First-principles data

When an N atom (bonded to 2 C and Sn; one of 2 alike) of intact adsorbed Sn(NMe2)4 on pristine monoclinic HfO2(-111) (θ = 0.76 nm⁻²) is calculated with r2SCAN on r2SCAN+rVV10 geometries, the Bader effective charge of nitrogen in the ground state is -1.30 e, the Q_Bader of N (final state, incl. core-hole charge) is -1.21 e, the adsorbate's uptake of Bader electrons in response to core ionisation (overstates the charge transfer) is 0.16 and the full span of initial-state N 1s XPS shifts within the set of like atoms (highest − lowest) is 0.14 eV.

We ran DFT-r2SCAN on the point defect Au_Ti in tetragonal O3SrTi (space group I4/mcm, #140) (spin-polarized, total moment 0 μB at charge state +1 and 1 μB at charge state 0) (remark: one charge is never the lowest (negative U); depends on the cell's size; may include a distortion of the host itself) and found that its mass-weighted atomic displacement between the relaxed +1 and 0 charge states is 6.16 amu^½ Å and its peak atomic displacement for the +1/0 charge-state pair is 0.38 Å.

We ran binary-encounter-Bethe (BEB) theory on G0W0 levels//ωB97X-D3(BJ) on gaseous SiCl3Br (name: bromotrichlorosilane) (remark: not checked against measurements) and found that its electron energy at the ionization cross section maximum is 67 eV.

We ran DD-r2SCAN on the V_N-V_Al associate in wurtzite AlN (N↑ − N↓ equivalent to 1 μB at q = +3 and 0 μB at q = +2, higher-lying local minimum at q = +2) (remark: the spin is unsure; may be a broken-symmetry spin state) and found that its mass-weighted atomic displacement between the relaxed +3 and +2 charge states is 1.35 amu^½ Å and its peak atomic displacement for the +3/+2 charge-state pair is 0.17 Å.

When Mg-Hf co-doped wurtzite AlN with 16.7% Mg and 16.7% Hf on the cation sites ((0001) thin film, in-plane biaxial strain +2%, one Al32Mg8Hf8N48 quasirandom supercell, homogeneous ferroelectric switching along the path through the planar h-BN-like configuration) is calculated with r2SCAN+rVV10 (remark: this method missed its lab check; real films switch at far lower fields), the intrinsic coercive field from the maximum slope of the switching path, forward is 15.5 MV/cm and the backward intrinsic coercive field (maximum-slope estimate from the switching path) is 14.9 MV/cm.

When a surface Ta atom (bonded to 10 Ta, and to 2 Cl of the adsorbate; 0.1 Å above the adsorbate-free surface's top heavy atom) beside the adsorbed product of the step WCl5 → WCl4* + Cl* on uncovered (110) face of tantalum (θ = 0.81 nm⁻²) is calculated with r2SCAN+rVV10 (remark: the product may have lower forms), the shortest Ta–Ta bond length is 2.79 Å, the longest Ta–Ta bond length is 3.41 Å, the smallest r(Ta–Cl) to the adsorbed species is 2.57 Å and the largest Ta(surface)–Cl(adsorbate) bond distance is 2.71 Å.

When a recoiling N atom in Si3N4 (β-Si3N4 structure, on a threefold axis, bonded to 3 Si, 182-atom cell at 0 K, kicked about 3° off [10-10], 6° from pointing at a bonded neighbour, on a line that passes 0.2 Å from the Si atom 1.7 Å ahead, one trajectory after a recoil of 46.9 eV) is calculated with DFT-r2SCAN (remark: not checked against measurements), the excess potential energy ΔE_pot over the pristine lattice at the trajectory's highest-energy snapshot is 37.10 eV.

When one Cs atom on free-standing monolayer 1T-ZrS2 with one S vacancy in the upper face is calculated with HSE06+rVV10 on r2SCAN+rVV10 geometries (remark: not checked against measurements), the out-of-plane diffusion barrier across the sheet from the top side, from the landing site is 4.99 eV and the crossing barrier from the lower face to the upper face, with the landed adatom as initial state is 5.04 eV.

When the gas-phase abstraction Ru(CH2CHCH2)2(cod) + OH → Ru(cyclo[CH2CH2CHCHCH2CHCHCH])(CH2CHCH2)2 + H2O (cod: 1,5-cyclooctadiene) is calculated with PW6B95-D3(BJ)//ωB97X-D3(BJ) (remark: the same calculation in ωB97M-V missed its lab check on activation energies), the enthalpy of activation at 298 K (doublet pathway, from separated reactants) is -17.9 kJ mol⁻¹.

When the H_i-P_Si associate in hafnon (HfO4Si) (charge -1, spin 1/2, about C1 symmetry, nucleus: Hf with 8 O at 2.09 to 2.33 Å, 3.76 Å from the atom with the most spin) is calculated with PBEsol on HSE06 geometries (remark: this charge is never the stable one), the atomic spin population (Voronoi partitioning) is 0.042 electrons.

When (Ca, Mo)-codoped t-HfO2 (P42/nmc) with dopants on 3.12% and 3.12% of cation sites, respectively (stress-free, Hf30CaMoO64 SQS supercell, one configuration) is calculated with DFT-HSE06 (remark: not checked against measurements; the tetragonal cell is distorted, and is tetragonal only on average), the average high-frequency dielectric constant ε_∞ is 4.44.

We ran r2SCAN+rVV10 on a surface Mo atom (bonded to 10 Mo, and to 2 C of the adsorbate; level with the adsorbate-free surface's top heavy atom; one of 2 alike) beside intact adsorbed HfCp(NMe2)3 on uncovered (110) face of molybdenum (θ = 0.89 nm⁻²) (remark: partly dissociated, with a bond stretched by over 18%) and found that its shortest Mo–Mo bond length is 2.63 Å, its longest Mo–Mo bond length is 3.18 Å, its smallest r(Mo–C) to the adsorbed species is 2.30 Å and its largest Mo(surface)–C(adsorbate) bond distance is 2.31 Å.

When an O atom (neighbours Ga at 1.77 Å (which has 3 O), Ga at 1.83 Å (4 O), Zn at 2.08 Å (5 O); 3.12 Å from the defect) at an O vacancy (charge +2; the missing O was bonded to 1 In, 1 Ga and 1 Zn; nearest metals In at 2.1 Å, Ga at 2.4 Å, Zn at 2.7 Å, Ga at 3.6 Å and Ga at 3.7 Å) in amorphous InGaZnO4 (cooled at 3 K/ps) is calculated with LAK on r2SCAN geometries (remark: such values missed their lab check; a learned potential made the glass; includes a lasting rearrangement of the glass), the ¹⁷O quadrupolar coupling constant C_Q is 5.63 MHz and the asymmetry parameter η of the electric field gradient tensor is 0.59.

We ran rev-vdW-DF2 on the reaction Si2Cl6* → SiCl2SiCl3* + Cl* on Si-terminated IrSi(011) (axes b < a < c) precovered with 19.1 Ir per nm² (A = 1.57 nm²) (remark: the surface itself rearranges; the saddle is mainly another motion than the bond's breaking) and found that its silicon-chlorine distance in the activated complex (bond being broken) is 2.08 Å, its ν‡ (magnitude of the imaginary frequency, fixed slab) is 38 cm⁻¹, its Q_ads^TS (Bader, net) is 0.03 e and its zero-point energy contribution to the forward activation barrier is -0.01 eV.

When an O atom (bonded to 2 Ga and 1 Zn; 2.99 Å from the defect) at an O vacancy holding one H (charge +1; as H on metal; the missing O was bonded to 3 Ga; nearest metals Ga at 1.8 Å, Ga at 2.1 Å, Ga at 2.9 Å, Ga at 3.1 Å and Ga at 3.7 Å) in amorphous Ga-Zn oxide (Ga:Zn = 5:1) is calculated with LAK on r2SCAN geometries (remark: such values missed their lab check; a learned potential made the glass; includes a lasting rearrangement of the glass), the ¹⁷O quadrupolar coupling constant C_Q is 4.42 MHz.

We ran DFT-PBEsol on the polar o-phase of Hf0.5Zr0.5O2 (Pca2₁) ((011) layer under equibiaxial strain of +1%, one Hf16Zr16O64 special quasi-random cell, domain-wall-free switching with interchange of spacer and polar sublayers) (remark: the same calculation in r2SCAN+rVV10 missed its lab check; real films switch at far lower fields) and found that its intrinsic coercive field from the maximum slope of the switching path, forward is 13.7 MV/cm and its backward intrinsic coercive field (maximum-slope estimate from the switching path) is 13.8 MV/cm.

When the recoil ejection of H from the surface of MoS2 monolayer after addition of H at an areal density of 1.4 per square nanometre (outermost H coordinated to 1 S of the surface, kicked straight out along the normal, lateral cell area 1.40 nm², 0 K) is calculated with r2SCAN+rVV10 on r2SCAN geometries (remark: not checked against measurements), the energy required to fully detach neutral H without re-optimisation of any atomic positions is 1.18 eV.

When the band of the symmetric N-C stretch of CH3 bonded to N (one mode per cell) at the reacting site after the step O-H* + O-Hf(C5H5)(NMe2)2* → (O)2Hf(C5H5)(NMe2)* + HNMe2 (earlier: HfCp(NMe2)3 binds at O-H and loses NMe2 as HNMe2) on amorphous SiO2 with 4.1 OH per nm² (1.5 nm² cell) is calculated with DFT-PBEsol (remark: one small patch, and a learned potential made the glass; the product may have lower forms), the avg. bond length (stretching bonds) is 1.462 Å.

When a free-standing (111) film of 6 cation layers cut from monoclinic (P21/c) ZrO2 (bare, doped with 1 Sr for Zr and 1 O vacancy per 49 Å² cell, dopants in the second cation layer) is calculated with r2SCAN+rVV10 (remark: not checked against measurements; includes a lasting rearrangement of the host), the mean doping-induced bond-vector change in cation layer 1 from the dopant-side face is 0.81 Å, the mean doping-induced bond-vector change in cation layer 2 from the dopant-side face is 0.45 Å, the mean doping-induced bond-vector change in cation layer 3 from the dopant-side face is 0.16 Å, the mean doping-induced bond-vector change in cation layer 4 from the dopant-side face is 0.09 Å, the mean doping-induced bond-vector change in cation layer 5 from the dopant-side face is 0.04 Å and the mean doping-induced bond-vector change in cation layer 6 from the dopant-side face is 0.02 Å.

We ran DFT-r2SCAN on the V_Zr-Si_Zr associate in baddeleyite (O2Zr) (charge -4, C1 symmetry, local vibrational mode: the 2nd highest of 3, mainly a stretch of O-Si) (remark: its lab check passed, but had no case like this) and found that its change in harmonic wavenumber when the defect's silicon-28 atom is replaced by silicon-30 is -6.7 cm⁻¹ and its Δω_harm (¹⁶O → ¹⁸O at an O site 1.58 Å from the defect Si) is -34.1 cm⁻¹.

When the reactant complex of the gas-phase ligand exchange B(CH3)3 + SiH3N(CH3)2 → B(CH3)2(N(CH3)2) + SiH3CH3 (singlet state) is calculated with ωB97X-D3(BJ), the r_Si–C (bond formed during the reaction) is 3.03 Å and the Mayer bond order of the Si–C bond formed in the reaction is 0.04.

When the point defect Ni_i in sphalerite (SZn) is calculated with G0W0@r2SCAN + r2SCAN relaxation energies (remark: a lower state may be missing; less sure for a partly filled d or f shell; the host's gap may be too narrow; not converged with the cell's size; not checked against measurements), the E(+/0) - E_VBM is 2.23 eV.

We ran LAK on r2SCAN geometries on a Ga atom (bonded to 5 O; 2.55 Å from the defect) at interstitial H (charge -1; as H on metal; nearest metals Ga at 1.5 Å, Ga at 2.5 Å, Ga at 3.0 Å, Ga at 3.1 Å and Ga at 3.3 Å) in indium gallium oxide (amorphous, 1 In per 2 Ga) (remark: such values missed their lab check; a learned potential made the glass; usually not the lowest form at this charge) and found that its ⁷¹Ga quadrupolar coupling constant C_Q is 20.5 MHz.

When Mg(C5H5)2/W(110) (clean surface) (undissociated, 0.88 molecules/nm²) is calculated with r2SCAN+rVV10 (remark: partly dissociated, with a bond stretched by over 18%), the q_ads (Bader, net) is -0.84 e.

When F_i in a-In-Zn-O (In:Zn = 5:1) (site where it relaxes to a fluoride ion in the -1 charge state, d(F–In) = 2.16, 2.24, 2.27 Å, E_F = E_C, μ_F = ½E(F2)) is calculated with HISS (remark: a learned potential made the glass; not checked against measurements; one site in one model; includes a lasting rearrangement of the glass), the ΔE_f (charge -1) is -3.55 eV.

When the reaction Si3H8* → SiH3SiH2SiH2* + H* on Ni/Si-terminated NiSi(111) precovered with 0.6 iPr-dad per nm² (1.54 nm² cell, iPr-dad: 1,4-diisopropyl-1,4-diazabutadiene) is calculated with rev-vdW-DF2 (remark: not checked against measurements; an adsorbed state may be short-lived), the ΔE of reaction with adsorbates at infinite separation is -1.27 eV.

We ran HSE06 on r2SCAN geometries on an O atom (bonded to 3 In; 3.30 Å from the defect) at an O vacancy (charge 0; the missing O was bonded to 1 In and 2 Ga; nearest metals In at 1.4 Å, Ga at 1.8 Å, Ga at 2.3 Å, In at 3.5 Å and In at 3.5 Å) in amorphous indium gallium zinc oxide with an atomic ratio of In:Ga:Zn = 3:1:1 (remark: such values missed their lab check; a learned potential made the glass; it may ionize in a larger cell) and found that its ¹⁷O quadrupolar coupling constant C_Q is 3.95 MHz.

When the ligand transfer F* + Ga(NMe2)3 → NMe2* + GaF(NMe2)2, which hands NMe2 to a top In atom (originally bonded to 6 F) on InF3(01-12) (cell area 1.17 nm²) is calculated with RPBE//r2SCAN+rVV10 (remark: not checked against measurements; a structure isn't fully relaxed; its electronic state is in doubt; the product has a lower form), the ΔE_rxn (separated reactants → separated products) is 0.92 eV and the ΔE_des of the gaseous product is 1.29 eV.

We ran HSE06 on r2SCAN+rVV10 geometries on wurtzite GaN with P on 4.17% of the anion sites (stress-free, Ga48P2N46 cell, lowest unconstrained path found for polarization reversal in 48 formula units) (remark: not checked against measurements) and found that its ferroelectric switching barrier is 111.4 meV per formula unit.

When the etch step (*Ge)2(*GeH)GeF + HF(g) → (*Ge)2GeF2 + *GeH2 (HF breaking the Ge-Ge dimer bond) on hydrogen-passivated Ge(100)-2×1 surface with one hydrogen atom on each dimer atom (in-plane cell area of 1.28 nm²) is calculated with RPBE//r2SCAN+rVV10 (remark: r2SCAN+rVV10 missed its lab check on barriers), the activation energy E_a with respect to the adsorbed reactant state is 1.38 eV.

We ran PBE0-D3(BJ)//ωB97X-D3(BJ) on the reaction of Si(CH3)4 with HBr to form SiBr(CH3)3 and CH4 in the gas phase (remark: the same calculation in ωB97M-V missed its lab check on activation energies) and found that its activation enthalpy ΔH‡ at 298 K for the singlet pathway from isolated reactants is 124.7 kJ mol⁻¹.

We ran ωB97X-D3(BJ) on gaseous CrO2Et2 (name: diethyldioxochromium) and found that its Cr(center)–O(ligand) distance is 1.547 Å, its Cr(center)–C(ligand) distance is 1.961 Å, its angle subtended at Cr by two C atoms is 114 degrees, its minimum C-Cr-O angle is 107 degrees, its ∠(C–Cr–O)_max is 108 degrees and its angle subtended at Cr by two O atoms is 113 degrees.